First-principles data

ωB97M-V with measured sublimation enthalpies predicts that the reaction MoCp(CO)2(NO)(g) + 2/3 CH3CH2OH(g) → Mo(s) + 5/6 CpH(g) + 1/6 CH2CHCCH(g) + 2/3 CH3CHO(g) + 3/2 CO2(g) + 2/3 HCN(g) + 1/6 N2(g) (remark: this method missed its lab check) has a heat of reaction at 298 K (ΔH) of -1.52 eV.
ωB97M-V with measured sublimation enthalpies gives the reaction Rh(C2H4)2Cp(g) + 49/4 O2(g) → Rh(s) + 9 CO2(g) + 13/2 H2O(g) (remark: this method missed its lab check) a heat of reaction at 298 K (ΔH) of -54.50 eV.
ωB97M-V with measured sublimation enthalpies predicts that the reaction IrCl(CO)3(g) → Ir(s) + 1/2 Cl2(g) + 3 CO(g) (remark: this method missed its lab check) has a heat of reaction at 298 K (ΔH) of 2.01 eV.
CCSD(T) with measured sublimation enthalpies predicts that the reaction Ru(EtCp)2(g) + 14 HCOOH(g) → Ru(s) + 28 CO(g) + 23 H2(g) has a heat of reaction at 298 K (ΔH) of 21.12 eV.